Q: What does DFT-HSE06 give for Rb<sub>4</sub>CsI<sub>4</sub>Cl (space group No. 71)?
A: The average distance from Cl to its 6 nearest neighbors is 3.558 Å.